Simulation summary

Pt_Pd^{0} (next to 2 Ag, 8 Pd and 2 Pt) in PtPd6Ag [P4/mmm, No. 123] (cell size N_atoms = 32) was studied in HSE06, where its average DOS within approximately ±0.4 eV of the Fermi level equals 1.068 states/eV per atom.
Within LDA, CoTeBr [Pmmn, No. 59] is found to have an average DOS within approximately ±0.4 eV of the Fermi level of 1.308 states/eV per atom and a largest on-site spin moment of 0.001 μB.